Computed values

O$_5$V$_2$ (P2$_1$/c)
functional: r²SCAN+rVV10
3d-projected electron count per V site in the occupied bands: 2.9
V 3d-band center vs. VBM (occupied states): -3.01 eV
2p-projected electron count per O site in the occupied bands: 4.7
O 2p-band center vs. VBM (occupied states): -2.06 eV

MoNb$_3$ (Fm$\bar{3}$m)
functional: r²SCAN
minimum niobium–molybdenum bond distance d$_{min}$: 2.82 Å
NN Nb–Nb separation: 2.82 Å

Cl$_4$F$_2$Rb$_2$U (C2/m)
functional: r²SCAN+U
atomic volume: 27.5 A^3/atom

Ga$_2$Mn$_6$Sn$_4$Tm (P6/mmm)
functional: r²SCAN
formation energy: -0.23 eV/atom

Co$_5$Fe$_2$ (P$\bar{1}$)
functional: r²SCAN
avg. Bader vol. (Fe): 10.9 Å³
avg. Bader vol. (Co): 11.3 Å³

CuGa$_2$Ni$_3$ (P$\bar{3}$m1)
functional: r²SCAN
3d-projected electron count per Ni site in the occupied bands: 8.9
centroid of the occupied Ni 3d PDOS (E$_F$ = 0): -2.01 eV
3d-projected electron count per Cu site in the occupied bands: 9.7
centroid of the occupied Cu 3d PDOS (E$_F$ = 0): -3.13 eV
4s-projected electron count per Ga site in the occupied bands: 1.2
centroid of the occupied Ga 4s PDOS (E$_F$ = 0): -7.73 eV

C$_7$H$_7$BrSe (Pna2$_1$)
functional: r²SCAN+rVV10
electron effective mass along [100]: 2.3 m_e
effective mass of electrons along the crystallographic b axis: 3.1 m_e
electron effective mass along [001]: 14 m_e

AuGaIn$_2$ (R3m)
functional: r²SCAN
product of resistivity and electron mean free path along the least favourable axis: 11.6 ×10⁻¹⁶ Ω m²

CoGaPdTi (F$\bar{4}$3m)
functional: r²SCAN
L* value: 76
CIELAB red-green coordinate a*: -1
b* value: 2
chroma (C*$_{ab}$): 2

La3Ni7Zn2 (R-3m)
functional: r²SCAN
product of resistivity and electron mean free path along the least favourable axis: 26.6 ×10⁻¹⁶ Ω m²

Nb2VGe6 (C222)
functional: r²SCAN
N(E$_F$): 0.37 per eV per atom

double perovskite Cs2BiCuCl6 (Fm-3m)
functional: r²SCAN+rVV10 shifted to the HSE06 gap
n$_∞$: 2.12
high-frequency dielectric constant: 4.48
optical constant n at 589 nm: 2.28
direct absorption onset at α = 1 μm⁻¹: 3.19 eV
computed absorption onset relative to the band gap: 1.10 eV
direct absorption onset at α = 10 μm⁻¹: 3.22 eV

Au$_5$Sc$_3$ (P4/mmm)
functional: r²SCAN
real part of the dielectric function at 633 nm: 7.4
imaginary part of the relative permittivity at 633 nm: 15

HPoRb (Amm2)
functional: HSE
computed electronic band gap E$_g$ with SOC included: 0.00 eV

CaGe$_2$LaPt$_5$ (P4/mmm)
functional: r²SCAN
L* value: 83
CIELAB red-green coordinate a*: 0.00
b* value: 6
chroma (C*$_{ab}$): 6

C$_9$H$_8$Cl$_3$NO$_2$ (P$\bar{1}$)
functional: r²SCAN+rVV10
hole effective mass m$_h$* at 13° to the [011] axis: 4.7 m_e
hole effective mass at 3° from the a* axis: 17 m_e
effective hole mass along a direction 14 degrees from the crystallographic b axis: 37 m_e